Calculated properties

[LDA on r2SCAN+rVV10 geometries] substrate-free ultrathin film of anatase-type TiO2 (parent space group I41/amd, (100) orientation, 3 cation layers), bare (remark: not checked against measurements; these methods wrongly put other TiO2 phases below rutile): E_bulk(parent crystal) − E_bulk(rutile, P42/mnm) = -35.8 meV per cation